Formula  Space group  Theory  Mixing energy relative to HgF2 and CdF2 in the Pnma structure [meV/atom]
ordered Cd0.25Hg0.75F2  Pm  TM  1.434